Calculated properties

In experiments on Mg2SiO4 (Pnma), the formation enthalpy is -2175.7 kJ/mol (forsterite, 298 K). We ran PBE+D4 on forsterite (magnesium orthosilicate) (Pnma, No. 62) (remark: doubtful: it includes the strain energy of another functional's geometry) and found that its ΔE_f is -2.8 eV atom⁻¹.